A surface Hf atom (bonded to 5 O, and to Cl of the adsorbate; 0.8 Å below the adsorbate-free surface's top heavy atom) beside the adsorbed product of the step TiCl3* → TiCl2* + Cl* (earlier: TiCl4 dissociates at its bond to Cl) on bare monoclinic-phase HfO2 (-111) substrate (surface coverage 0.76 nm⁻²) was studied in HSE06 ΔSCF on r²SCAN+rVV10 geometries (remark: its lab check passed, but had no case like this; its calibration, in a metal, may not carry over; the product may have lower forms; less sure for a transition metal in a compound), where its BE(Hf 4f7/2) relative to E_vac of the surface prior to adsorption (single-line experimental calibration) equals 21.60 eV.